First-principles data

formula & space group & case & theory & remark & result \\
\hline
YTi2N3 & I4/mmm & +2% biaxial strain in the (001) plane & r2SCAN & doubtful: the average over energy may be far from the value at the Fermi level itself, and can even change the other way & average DOS within approximately ±0.2 eV of the Fermi level 0.413 states/eV per atom \\
Hf8Pt & I4/mmm, #139 & - & PBEsol & - & average DOS within approximately ±0.2 eV of the Fermi level 1.307 states/eV per atom \\
SSe2Sn4Te & R3m, #160 & - & LDA & - & volume 26.1 Å^3/atom \\
AgMnO2 & P-1 & - & TASK & - & net magnetic moment μ 0.00 μB/atom \\
MoNbW5 & Cm, #8 & (001)-plane biaxial strain: +3% & MACE-MPA-0 (machine-learned potential) & - & ΔE vs. the undeformed cell 41.31 meV per atom; average in-plane stress (σxx + σyy)/2 (tensile > 0) 13.10 GPa \\
La4TiPS2 & P2/m & - & HSE06 & - & E_form -1.34 eV atom⁻¹ \\
InNZr2 & R3m, #160 & - & PET-OMAD-S (machine-learned potential) & without LO-TO splitting & maximum zone-center phonon frequency (no LO-TO splitting) 511 cm^-1 \\
La3Ni2S6 & I4/mmm, #139 & (001)-plane biaxial strain: -2.4% & PBEsol+DMFT & - & highest long-lived on-site d-electron moment in the paramagnetic (PM) phase 0.330 μB; max. instantaneous d moment 1.023 μB; mass enhancement m*/m 1.563 \\